First-principles data

antipolar orthorhombic (Pbca) ZrO2 with Mg on 3.12% of the cation sites and compensating vacancies on 1.56% of the O sites, clamped to the polar phase's (111) plane at +1% biaxial strain, in its own lowest orientation, one quasi-random Zr31MgO63 cell by GGA-PBEsol (remark: not checked against measurements) -> energy above the polar Pca2_1 film -2.3 meV per formula unit